tetragonal Co3Pt [I4/mmm] by r²SCAN → net moment 1.51 μB/atom
rhombohedral LaScFe2O6 [R3], neutral V_La, 40-atom cell by r²SCAN → theoretical gap between filled and empty levels 0.000 eV
rhombohedral La2BiS [R-3m] by r2SCAN+D3(BJ)-ATM+SOC → density of states within about 0.4 eV of the Fermi level 0.461 states/eV per atom
trigonal VHf2Se6 [P-31m] by r²SCAN → density of states within about 0.4 eV of the Fermi level 0.368 states/eV per atom, spin polarisation near the Fermi level 67.49 %, largest spin moment on one atom 1.509 μB
HfSn3O8 [Cm] by r²SCAN → theoretical widest gap near the Fermi level 3.008 eV, theoretical gap between filled and empty levels 3.008 eV
tetragonal Ga5As3Sb2 [I-4m2] by MS-PBEl (remark: doubtful: it includes the strain energy of another functional's geometry) → energy of formation -0.23 eV/atom
tetragonal La2GaAl7 [P4mm] by r²SCAN → density of states within about 0.4 eV of the Fermi level 0.428 states/eV per atom
tetragonal FeCo2Pt3Ni2 [P4mm] by GGA-PBEsol → energy of formation -0.05 eV/atom